crystal & symmetry & case & theory & remark & result \\
\hline
orthorhombic In₅As₃S₃ & Pmm2 & - & r2SCAN+rVV10, harmonic & - & lowest phonon frequency at cell-doubling wave vectors from r2SCAN (negative values denote imaginary modes) 9 cm^-1; highest zone-centre mode frequency from r²SCAN, neglecting LO–TO splitting 361 cm^-1; softest optical mode frequency at the Γ point (r2SCAN, negative for an unstable mode) 32 cm^-1; phonon DOS centroid (r2SCAN) 165 cm^-1; zero-point energy EZP from r2SCAN phonons 30.8 meV per atom; ω_upper/ω_lower of the lowest phonon gap (r2SCAN+vdW, 1 for no gap) 1.13 \\
CdZnGe2P4 & I-4 & - & r2SCAN's bands fitted to HSE06's (with spin-orbit coupling) & - & HSE06+SOC band gap of the bands used 1.83 eV \\
orthorhombic PdSe₂ & - & - & Meep, on r2SCAN+rVV10 & - & wire-grid extinction ratio (ER) at λ = 365 nm 26.1 dB; wire-grid transmission for the passed polarisation at 365 nm 65 % \\
orthorhombic LiCa₃Ni & Pnma & - & r2SCAN & - & volume 29 A^3/atom \\
rhombohedral Y₂CH & R3̄m & - & r2SCAN & - & highest magnetic moment on any atom 0.06 μ_B; magnetization 0.08 T; abs((N_↑ − N_↓)/(N_↑ + N_↓)) at EF 22 % \\
triclinic Y₄Ga₄O₁₁ & P1 & - & DD-r2SCANH with spin-orbit coupling & - & calculated band gap 3.5 eV \\
Li2NiO2 & P-3m1 & temperature: 300, grain: 50, mass of: Li, mass: 59.0 & Boltzmann equation in r2SCAN+U, with Li's mass set to 59 & without scattering by spins & orientation-averaged phonon thermal conductivity at 300 K from the Boltzmann transport equation using r²SCAN+U and a modified mass for one element 10.63 W m-1 K-1; lattice thermal conductivity along the most conductive direction at 300 K from the Boltzmann transport equation (r2SCAN+U, atomic mass of one element changed) 10.97 W m-1 K-1; κ_lat along the lowest-conductivity axis (T = 300 K, BTE, r²SCAN+U, mass of one atomic species changed) 9.96 W m-1 K-1; r²SCAN+U Boltzmann-transport phonon thermal conductivity anisotropy factor (maximum/minimum) at 300 K with one element's atomic mass altered 1.10; isotopically pure κ_lat at 300 K (orientational average, phonon BTE, r²SCAN+U, mass substitution on one element) 11.55 W m-1 K-1; a-axis lattice thermal conductivity at 300 K (BTE, r2SCAN+U, atomic mass of one element modified) 10.97 W m-1 K-1 \\
tetragonal BaPb₂Bi₂(107) surface & I4/mmm & - & r2SCAN+rVV10 & - & surface energy σ 0.5 J/m^2 \\
SrZn2O3 & Immm & - & HSE06 & - & Nv*K* (electrons, HSE06) 1; effective mass m* of electrons along the axis of smallest mass from the HSE06 hybrid functional 0.30 m_0; me* (HSE06, heaviest direction) 0.34 m_0; minimum vertical separation between the two lowest conduction bands near the CBM (HSE06) 2.97 eV; assured HSE06 conduction-band complexity factor 1; assured HSE06 electron DOS effective mass 0.31 m_0 \\
KSbP2S6 & P21 & - & r2SCAN+rVV10 & - & modulus of rigidity (G) 11 GPa; Young's modulus of elasticity 27 GPa \\
L21 Co₂ZrSn(210) surface & - & - & r2SCAN & - & surface energy σ 2.1 J/m^2 \\
rhombohedral Ti₄C₃N & R3̄m & - & r2SCAN & - & majority-minus-minority spin polarisation of the current 0.00 %; minimum directional plasma frequency 3.55 eV; largest principal value of the plasma frequency tensor 4.88 eV; resistivity scaling figure of merit ρ0 × λ 17.0 10⁻¹⁶ Ω m²; ρ × λ (best axis) 14.4 10⁻¹⁶ Ω m²; (ρλ)_max (worst axis) 26.8 10⁻¹⁶ Ω m² \\
Ag2HgGeTe4 & I-4 & - & r2SCAN+rVV10 & - & κL along a at 300 K (BTE, r2SCAN) 0.43 W m-1 K-1; phonon thermal conductivity along b at 300 K from r²SCAN Boltzmann transport calculations 0.43 W m-1 K-1; c-axis phonon thermal conductivity κph at T = 300 K (Boltzmann transport equation, r²SCAN meta-GGA) 0.30 W m-1 K-1; phonon MFP at 50% of cumulative κL at 300 K from the Boltzmann transport equation with r2SCAN 5.2 nm; r2SCAN-BTE orientationally averaged lattice thermal conductivity at 300 K in the isotopically pure limit 0.39 W m-1 K-1; four-phonon scattering fraction for heat-carrying modes at 300 K from the Boltzmann transport equation with r2SCAN 33.6 % \\
orthorhombic MgZn₂Se₃ & Cmc2₁ & - & HSEsol & without LO-TO splitting & top zone-centre optical mode 286 cm^-1 \\
tetragonal Ag₂MgGeTe₄ & I4̄ & wavelength: 780, thickness: 2000, diameter: 20, bias: 3, gap: HSE06, bands: semilocal & a photodiode's simulation (drift-diffusion, with HSE06's gap and AMSET on r2SCAN's bands) & - & photodiode 3 dB bandwidth 7.71 GHz; photodiode quantum efficiency (QE) at 780 nm 100 %; η × f_3dB 7.71 GHz; saturation photocurrent density 409.2 A/cm² \\
orthorhombic Ho₂Pt₂Cd₃ & Cmmm & - & r2SCAN, with independent particles & - & Im(ñ) of the film at 193 nm 1.67; index of refraction of the film at 193 nm 0.96; film thickness required to reach an optical density of 3 at 193 nm 68 nm \\